monoclinic Ga2O3, Ca_Ga-Al_Ga associate, charge 0, spin 1/2, on the Ga site with 6 O at a mean 2.00 Å and the Ga site with 6 O at a mean 2.00 Å, about C1 symmetry, nucleus: Ca with 6 O at 2.14 to 2.32 Å, part of the defect, 2.32 Å from the atom with the most spin / r2SCAN on HSE06 geometries / eQV_zz/h for ⁴³Ca -4.13 MHz / Voronoi spin population of the atom -0.004 electrons
monoclinic HfO2, N_O-Ca_Hf associate, charge +1, spin 1, on the O site with 3 Hf at a mean 2.08 Å, about C1 symmetry, nucleus: Ca with 6 O at 2.14 to 2.43 Å and 1 N at 2.37 Å, part of the defect, 2.37 Å from the atom with the most spin / PBEsol on HSE06 geometries / eQV_zz/h for ⁴³Ca -2.70 MHz / Voronoi spin population of the atom 0.027 electrons